First-principles data

According to DFT (PBEsol), AuCo2Sn (space group P-6m2) (no spin) has an energy relative to the ferromagnetic start of 113.7 meV per Co atom.

According to DFT (PBE), PbHgSe2 (space group R-3m) (at 1.5 GPa) has a volume of 26.4 Å³ per atom.